DFT results

According to hybrid DFT (HSE06), LiIn2BiI6 [R3] has a ρ_calc of 4.285 g/cm^3, a nearest-neighbor distance averaged over all atoms of 3.149 Å, an a-axis lattice constant of 7.975 Å, a c lattice constant of 25.48 Å and a Li-site bond length averaged over the 6 nearest neighbours of 3.085 Å. According to rVV10, NbS2Br2 [P-1] has a calculated energy band gap of 1.34 eV. According to MACE-MPA-0 (machine-learned potential), TaMo6 [R-3m] has a min. optical phonon freq. at Γ (imag. as negative) of 147.2 1/cm. At the MS1 level, Ga2AlAs3 [P-3m1] shows a volume of 18.6 Å^3/atom.